Calculated properties

Calculations on Cr3Si-type Mo3Al (+0.75% isotropic strain within the (111) plane) with CHGNet 0.3.0 (machine-learned potential) yield an E(ε) − E(0) of 0.875 meV per atom and a direction-averaged in-plane stress σ_ip (positive for tension) of 1.184 GPa. Calculations on phi-AgIn2 (uniaxial [110] strain of +1.5%) with PBEsol (remark: doubtful: the k-mesh, or the interpolation on it, may be too coarse) yield an E(ε) − E(0) of 0.132 meV per atom and an axial stress under uniaxial loading (tensile positive) of 0.291 GPa. With GFN1-xTB (tight binding), we obtain for wurtzite indium arsenide [P63mc] (+0.8% isotropic strain within the (10-10) plane) an E(ε) − E(0) of 0.810 meV per atom and a direction-averaged in-plane stress σ_ip (positive for tension) of 0.594 GPa. Calculations on Ag2CdGeSe3Te [Cm] (uniaxial [100] strain of -0.5%) with MACE-MPA-0+D3(BJ) (machine-learned potential) yield an E(ε) − E(0) of 0.069 meV per atom and an axial stress under uniaxial loading (tensile positive) of -0.161 GPa. Calculations on BaZn2As2 [P-3m1] (-2% isotropic strain within the (0001) plane) with LDA yield an E(ε) − E(0) of 7.668 meV per atom and a direction-averaged in-plane stress σ_ip (positive for tension) of -2.831 GPa. Calculations on RhNi2Cu2Al5 [P4mm] (+1% isotropic strain within the (001) plane) with SevenNet-l3i5 (machine-learned potential) yield an E(ε) − E(0) of 0.589 meV per atom and a direction-averaged in-plane stress σ_ip (positive for tension) of 0.787 GPa. Calculations on Cu7PtAu [Imm2] (+0.8% isotropic strain within the (100) plane) with PET-MAD-S 1.6 (machine-learned potential) yield an E(ε) − E(0) of 1.150 meV per atom and a direction-averaged in-plane stress σ_ip (positive for tension) of 1.848 GPa. With PBEsol, we obtain for MgTiF6 [P-31c] (-3% uniaxial strain along [0001]) an E(ε) − E(0) of 3.363 meV per atom and an axial stress under uniaxial loading (tensile positive) of -2.818 GPa. Calculations on Nb7Cu [I4/mmm] (+3.6% shear deformation between [001] and [100]) with GFN1-xTB (tight binding) yield an E(ε) − E(0) of 3.476 meV per atom and a shearing stress of 1.726 GPa. With EAM (force field), we obtain for Fe3CoPt2 [P2/m] (-3.6% biaxial strain in (010), no Poisson relaxation) an E(ε) − E(0) of 42.84 meV per atom and a direction-averaged in-plane stress σ_ip (positive for tension) of -16.79 GPa. With r2SCAN, we obtain for InAlO3 [R3c] (-3% biaxial strain in (10-10), no Poisson relaxation) an E(ε) − E(0) of 26.06 meV per atom and a direction-averaged in-plane stress σ_ip (positive for tension) of -14.54 GPa. With MACE-MPA-0 (machine-learned potential), we obtain for Te2SeSO8 [Cm] (uniaxial [100] strain of -0.8%) an E(ε) − E(0) of 0.234 meV per atom and an axial stress under uniaxial loading (tensile positive) of -0.568 GPa.